DFT results

[ωB97M-V//ωB97X-D3(BJ)] gas-phase dissociation Mo(PhEt)(CO)2⁺ → Mo(PhEt)(CO)⁺ + CO, PhEt: ethylbenzene (remark: not checked against measurements; far from the other functionals): reaction energy for dissociation at 0 K = 1.53 eV
[ωB97M-V//ωB97X-D3(BJ)] the gas-phase dissociation W(O)Me2⁺ → W(O)Me + CH3⁺ (remark: not checked against measurements): reaction energy for dissociation at 0 K = 5.65 eV